DFT results

With r²SCAN, we obtain for Al_In in InGaBAs3 (Imm2) (1 of 5 replaced) a lattice constant a of 3.830 Å, a b lattice parameter of 3.835 Å, a length of lattice vector c of 17.04 Å, a ⟨d⟩ from the doped site to its 4 NNs of 2.434 Å and a volumetric strain based on volume per atom of -1.563 %. With r²SCAN+D3(BJ), we obtain for Nb2CSSe (P3m1) an average volume per atom of 16.5 Å3/atom. With MACE-MPA-0 (machine-learned potential), we obtain for the (100) surface of rutile-type IrO2 (11.2 Å thick) a surface energy γ of 1.75 J m⁻². With HISS+SOC, we obtain for a nanosheet of Ta3TeI7 (P63mc) (thickness 1 layer) a calculated smallest direct gap of 1.557 eV and a direction-averaged hole mass m_h (harmonic mean) of 1.230 m_e. Calculations on a slab model of the (100) surface of TiMn2Ga3 (approximately 8 Å in thickness, {110}-oriented in the parent tetragonal frame, aluminum in place of the outermost gallium) with r²SCAN (remark: doubtful) yield a vacuum work function of 4.38 eV. With HSE, we obtain for H_i^0 in K2MgC2O6 (R-3m) (33-atom supercell) a calculated ε(lowest unoccupied) − ε(highest occupied) of 2.991 eV and a net spin magnetization integrated over the cell of 1 μB. With MACE-MPA-0 (machine-learned potential), we obtain for BaNi2Si (R-3m) an arithmetic mean of the Voigt and Reuss shear moduli of 29.62 GPa, a Young's modulus (Voigt–Reuss–Hill average) of 77.89 GPa, a stiffness matrix element C11 of 154.5 GPa, a stiffness matrix element C12 of 61.72 GPa, a stiffness matrix element C13 of 23.67 GPa and a stiffness matrix element C33 of 118.5 GPa. With GGA-PBEsol, we obtain for Al_Ni in HfNi2Si2 (I4/mmm) (1 of 10 replaced) a near-Fermi-level density of states (DOS, window half-width ≈ 0.4 eV) of 0.438 states/eV per atom. Calculations on a neutral Rh vacancy in RhHg2 (P4/mmm) (24-atom cell) with HSE yield a near-Fermi-level density of states (DOS, window half-width ≈ 0.4 eV) of 0.299 states/eV per atom. With TPSSh, we obtain for LiBaBi (P4/nmm) a calculated E_g of 0.66 eV. With HSE, we obtain for the (100) surface of Y2Pt2Sn (P4/mbm) (3.8 Å thick) (remark: doubtful) a near-Fermi-level density of states (DOS, window half-width ≈ 0.2 eV) of 0.368 states/eV per atom. With MS1, we obtain for v_Li^0 in LiCuIn2S4 (I-4) (40-atom supercell, referenced to the pure elements) (remark: doubtful: it includes the strain energy of another functional's geometry) an energy of formation of 3.07 eV.